DFT results

Ga4SeS3 [No. 156] | r2SCAN (remark: doubtful: it includes the strain energy of another functional's geometry) | enthalpy of formation: -0.8 eV/atom